First-principles data

amorphous GeTeSeS (atomic ratio Ge:Te:Se:S = 27:26:26:21) was studied in r2SCAN with HSE06's shift (remark: a learned potential made the glass), where its n(1550 nm) equals 2.743.
Within r2SCAN with HSE06's shift, amorphous SbTeS (atomic ratio Sb:Te:S = 41:30:29) (remark: a learned potential made the glass) is found to have a n(1550 nm) of 3.942.
Within r2SCAN with HSE06's shift, amorphous GeSiAsTe (atomic ratio Ge:Si:As:Te = 19:20:15:46) (remark: a learned potential made the glass) is found to have a n(1550 nm) of 3.957.
Within r2SCAN with HSE06's shift, a-Si0.2Sb0.43Te0.37 (remark: a learned potential made the glass) is found to have a n(1550 nm) of 4.529.
Within r2SCAN with HSE06's shift, amorphous GeSbTeSe (atomic ratio Ge:Sb:Te:Se = 48:7:15:30) (remark: a learned potential made the glass) is found to have a n(1550 nm) of 4.511.
Within r2SCAN with HSE06's shift, amorphous SiSbTeSe (atomic ratio Si:Sb:Te:Se = 16:10:57:17) (remark: a learned potential made the glass) is found to have a n(1550 nm) of 3.510.
Within r2SCAN with HSE06's shift, amorphous Ge35Te34Se31 (remark: a learned potential made the glass) is found to have a n(1550 nm) of 3.691.
Within r2SCAN with HSE06's shift, amorphous SbTe (atomic ratio Sb:Te = 21:79) (remark: a learned potential made the glass) is found to have a n(1550 nm) of 5.219.